Calculated properties

formula, symmetry, lab value, method, remark, formation energy from the elements [eV/atom]
IrAl2 intermetallic, "Immm, #71", -, DFT-HSE06, doubtful: it includes the strain energy of another functional's geometry, -0.93
AlNiCu intermetallic, "P4mm, #99", -, vdW-DF-cx, doubtful: it includes the strain energy of another functional's geometry, -0.24
Cu3Ge, Pm-3m, -, DFT-r2SCAN, -, 0.04
ilmenite-type SnMgO3, "R-3, #148", -, BLYP, -, -2.17
Au3BiSe4, I-42m, -, DFT-PBEsol, -, 0.05
Ti3Rh2Pd intermetallic, "P4/mmm, #123", -, SevenNet-0 (machine-learned potential), -, -0.73
zinc selenide (ZnSe), "Fm-3m, #225", "ZnSe (stilleite, F-43m): formation enthalpy = -163 kJ/mol", DFT-r2SCAN, -, -0.53
calcium silver antimonide (CaAgSb), "P6_3mc, #186", -, DFT-PBEsol, -, -0.72
Ti6PdPb intermetallic, "Pm-3, #200", -, vdW-DF, doubtful: it includes the strain energy of another functional's geometry, -0.13
LuYO2H2, "P-4m2, #115", -, DFT-r2SCAN, -, -2.49
CuSbTe, "Pnma, #62", -, DFT-PBEsol, -, 0.00
magnesium zinc selenide (MgZn2Se3), "Cm, #8", -, DFT-HSE06, -, -1.04
D022 Ni3Mo, "I4/mmm, #139", -, SevenNet-0 (machine-learned potential), -, -0.15
Nb4Ru, I4/m, -, DFT-HSE06, -, -0.26
BaCaMg intermetallic, "P4/nmm, #129", -, vdW-DF-cx, doubtful: it includes the strain energy of another functional's geometry, -0.04
löllingite (FeAs2), -, formation enthalpy = -44 kJ/mol (orthorhombic), DFT (LDA), -, -0.32
PbMg2GePAs3, "P1, #1", -, DFT-HSE06, -, -0.28
InGa5PSb5, P3m1, -, PET-MAD-S 1.6 (machine-learned potential), -, -0.21
titanium copper germanide (Ti2CuGe), "P4/mmm, #123", -, RPA@r2SCAN, -, -0.37
palladium gallium boride (Pd3Ga2B), "Pmm2, #25", -, r2SCAN+SOC, doubtful: it includes the strain energy of another functional's geometry, -0.30
VGaRu2, P4/mmm, -, DFT-PBEsol, -, -0.39
Sn4AsSbBr2, "P2/m, #10", -, PET-OMat-S (machine-learned potential), -, -0.31
Sn2S3, R-3m, "Sn2S3 (Pnma): formation enthalpy = -263.59 kJ/mol, or -0.54639 eV/atom (298 K)", DFT-HSE06, doubtful: it includes the strain energy of another functional's geometry, -0.33
hafnium platinum oxide (HfPt2O6), "P-31m, #162", -, BLYP, -, -1.65